{"formula": "Sr2Cu3O5", "sg": "Cmmm", "xc": "BEEF-vdW", "average DOS within approximately ±0.4 eV of the Fermi level [states/eV per atom]": 0.266}
{"formula": "Mg₂VRh₅B₂", "sg": "P4/mbm", "case": "Fe_V, substitution level 1/4", "xc": "r²SCAN+rVV10", "average DOS within approximately ±0.4 eV of the Fermi level [states/eV per atom]": 0.314, "near-E_F spin polarization [%]": 20.93, "total spin magnetic moment of the cell [μ_B]": 5.483, "highest spin moment of any atom [μ_B]": 3.423}